First-principles data

When the (100) HfPd5Cu2 surface [I4/mmm] (4.0 Å thick film) is calculated with DFT (r2SCAN), the mean distance to the nearest neighbour is 2.556 Å, the distance between the film's outermost nuclei is 2.360 Å and the shortest distance between two atoms is 2.518 Å. We ran DFT (PBEsol) on BaSrGeS4 [P21/m] and found that its bulk modulus is 36 GPa. When MgCdHg2Te4 [R3m] is calculated with hybrid DFT (HSE06), the calculated widest gap near the Fermi level is 0.707 eV and the calculated gap between filled and empty levels is 0.707 eV. When a boron-on-gallium substitution (B(Ga)) (site 2 of 2) in Ga4AlN5 [Imm2] (x_B = 25%) is calculated with hybrid DFT (HSE06), the calculated widest gap near the Fermi level is 4.008 eV and the calculated gap between filled and empty levels is 4.008 eV. Experimentally, Al0.2Ga0.8N (alloy, P63mc) has an optical gap of 3.88 eV (film, n-type, on sapphire, from transmission cut-off near 320 nm, nominal composition, optical transmission). We ran r2SCAN+D3(BJ)-ATM on the (001) Sc2InN3 surface [Cmcm] (6.8 Å thick film) and found that its surface energy is 1.38 J/m². When the (100) Ag2SnSTe2 surface [Cmc21] (6.6 Å thick film) is calculated with hybrid DFT (HSE06), the electron affinity is 4.11 eV. When the (110) surface of FrInO2 [I-42d] (15.7 Å film) is calculated with HISS, the calculated smallest direct gap is 3.512 eV. We ran DFT (PBEsol) on a neutral Rh vacancy (site 1 of 4) in Y3Rh8Ga [Cm] (36-atom cell) and found that its mean outward shift of the defect site's first shell of neighbours is -0.034 Å and its largest shift of a host atom is 0.213 Å. When the (001) Zr3Se4 surface [C2/m] (11.8 Å thick film) is calculated with DFT (PBEsol), the work function is 4.76 eV. When N substituting for O (site 1 of 3) in SnGe3O8 [Cmmm] (1 in 16) is calculated with HSE06@PBE, the calculated widest gap near the Fermi level is 2.740 eV, the calculated gap between filled and empty levels is 2.740 eV, the net spin moment of the cell is 1 μB and the largest spin moment on one atom is 0.295 μB. When the neutral niobium vacancy (V(Nb)) (next to 4 Nb and 4 Ta) in Ta3Nb8 [C2/m] (Ta-rich environment, 33 atoms per supercell) is calculated with DFT (r2SCAN), the formation energy is 3.02 eV. We ran mBEEF on a gallium-on-indium substitution (Ga(In)) in TaNbIn [I4mm] (1 in every 9 substituted) and found that its density of states within about 0.4 eV of the Fermi level is 0.791 states/eV per atom.